We ran PBEsol on Sn3Zr3N8 [Imm2] and found that its effective mass of electrons is 0.23 mₑ. We ran LDA on manganese selenide (MnSe) [R$\bar{3}$m, No. 166] (+2% biaxial strain parallel to (11$\bar{2}$0)) (remark: doubtful: the gap is so narrow that the bands may be inverted) and found that its effective mass of electrons is 1.08 mₑ.